r2SCAN+D3(BJ)-ATM run on MoCu₂Al (P6₃/mmc) finished: calculated band gap Eg = 0.00 eV
r2SCAN+SOC run on TaTiMo2P4 (Pmm2) finished: calculated band gap Eg = 0.00 eV
DD-r2SCANH+SOC run on Zn₂Ga₂O₅ (R3m) finished: calculated band gap Eg = 4.02 eV
DFT-r2SCAN run on GdIr2Si2 (I4/mmm), -2% biaxial strain in the (001) plane finished: calculated band gap Eg = 0.00 eV
DFT-PBEsol run on CsMgBeI₅ (P1) finished: calculated band gap Eg = 3.68 eV
mBEEF run on Cd2Zn2S3Te (P3m1) (remark: doubtful: the gap is so narrow that the bands may be crossed or inverted) finished: calculated band gap Eg = 0.14 eV
DFT-HSE06 run on SrIn₂I₄ (C2/m), at p = 2 GPa finished: calculated band gap Eg = 2.74 eV
GW (G₀W₀@r2SCAN) run on Au₃TaTe₄ (P-43m) finished: calculated band gap Eg = 1.75 eV
HSE06+D3(BJ) run on K₂ThBr₆ (P-31m) finished: calculated band gap Eg = 5.53 eV
rVV10 run on AlSnTe₃ (P-31m) finished: calculated band gap Eg = 0.15 eV
DFT-PBEsol run on CoS (F-43m) finished: calculated band gap Eg = 0.00 eV
DFT-PBEsol run on SrLaAg₂Ga₂ (P-3m1), uniaxial strain ε = +2.4% along [11-20] finished: calculated band gap Eg = 0.00 eV
DFT (LDA) run on Hg₅MnSe₂Te₄ (P3m1) (remark: not the ground state) finished: calculated band gap Eg = 0.00 eV
r2SCAN+SOC run on MnFe₂Si (Fm-3m), +1.5% strain along [001], no Poisson relaxation finished: calculated band gap Eg = 0.00 eV
PBEsol0 run on ThOsH₆ (R-3m) finished: calculated band gap Eg = 3.91 eV
SCAN+rVV10 run on PbZn₃Se₂Te₂ (R3m) finished: calculated band gap Eg = 0.60 eV
DFT-HSE06 run on Ga₂Al₂P₃N (P3m1) finished: calculated band gap Eg = 0.23 eV
HISS run on InGaAl4N2As4 (Cm) finished: calculated band gap Eg = 0.00 eV
DFT-PBEsol run on Sr₂SSe (P4/mmm), under biaxial strain of -2.25% in the (110) plane finished: calculated band gap Eg = 2.02 eV
GW (G₀W₀@r2SCAN) run on Li2Tl2STe3 (C2), -1% biaxial strain in the (001) plane finished: calculated band gap Eg = 1.54 eV
DFT (LDA) run on Ga₅AlN₆ (Cmmm), under biaxial strain of +1% in the (001) plane finished: calculated band gap Eg = 0.48 eV
DFT-PBEsol run on 2H-YCuO₂ (P6₃/mmc), at p = 2.5 GPa finished: calculated band gap Eg = 2.69 eV [expt.: YCuO2 (phase not stated) at ambient pressure: optical gap 3.5 eV]
evGW0@r2SCAN run on CaTlInBrCl₃ (Cm) finished: calculated band gap Eg = 5.16 eV
HSE03 run on CsAgAsCl₆ (C2) finished: calculated band gap Eg = 0.00 eV
DFT-HSE06 run on B₆As₅N (P31m) finished: calculated band gap Eg = 1.60 eV
HISS run on kesterite Ag₂ZnSnS₄ finished: calculated band gap Eg = 2.30 eV
GW (G₀W₀@r2SCAN) run on Sr₃Ga₂O₆ (I4/mmm) finished: calculated band gap Eg = 2.91 eV
DFT-HSE06 run on YCuAl (P-62m) finished: calculated band gap Eg = 0.00 eV
GLLB-SC run on MgCd₂HgSe₄ (I-42m), under biaxial strain of -2.4% in the (001) plane finished: calculated band gap Eg = 1.60 eV
DFT-r2SCAN run on MgCN₂ (P6₃/mmc) finished: calculated band gap Eg = 4.13 eV
DFT-HSE06 run on Ag₂PbSiS₂Se₂ (C2) finished: calculated band gap Eg = 2.12 eV
DFT-HSE06 run on CsTaAs2 (I-42d) finished: calculated band gap Eg = 0.34 eV